Simulation summary

Crystal & Case & Theory & Shortest bond length from Pd to the ligand's ring N [Å] & Longest bond length from Pd to the ligand's ring N [Å] & Bond length from Pd to hydroxide [Å] & Bond length from Pd to water [Å] \\
\hline
[Pd(CH$_{2}$N$_{5}$)(CH$_{3}$N$_{5}$)(OH)(H$_{2}$O)]⁰(aq) & square planar, singlet, ligand bound by 2 ring N, protonated at ring N; ligand, in any protonation state: 5-aminotetrazolate & B3LYP-D4/C-PCM with no outer waters & 2.000 & 2.039 & 1.983 & 2.107 \\